## wurtzite AlN, N–Ga defect pair (N(i)–Ga(Al)), charge +2, spin 1/2, about C1 symmetry, nucleus: N with 1 N at 1.18 Å and 2 Al at 1.95 to 2.00 Å, part of the defect, 1.18 Å from the atom with the most spin
DD-PBE0 on HSE06 geometries results
¹⁴N isotropic hyperfine coupling constant: 0.23 MHz
dipolar hyperfine coupling T of ¹⁴N (A∥ = A_iso + 2T): 16.5 MHz
e²Qq/h (¹⁴N): 4.54 MHz
atomic spin population (Voronoi partitioning): 0.255 electrons

## h-BN (space group P63/mmc), C on N's site next to C on N's site, at the measured lattice, charge -1, spin 1/2, about C2v symmetry, nucleus: N with 3 B at 1.41 to 1.45 Å, 2.58 Å from the atom with the most spin
DD-PBE0 on HSE06 geometries results
¹⁴N isotropic hyperfine coupling constant: -1.15 MHz
dipolar hyperfine coupling T of ¹⁴N (A∥ = A_iso + 2T): -0.30 MHz
e²Qq/h (¹⁴N): 0.28 MHz
atomic spin population (Voronoi partitioning): -0.004 electrons

## β-Si3N4, Pb-for-Si substitution, charge -1, spin 1/2, about Cs symmetry, nucleus: N with 2 Si at 1.66 Å and 1 Pb at 2.13 Å, 2.13 Å from the atom with the most spin
PBEsol on HSE06 geometries results
remark: this charge is never the stable one
¹⁴N isotropic hyperfine coupling constant: 32.1 MHz
dipolar hyperfine coupling T of ¹⁴N (A∥ = A_iso + 2T): 4.85 MHz
e²Qq/h (¹⁴N): -1.96 MHz
atomic spin population (Voronoi partitioning): 0.096 electrons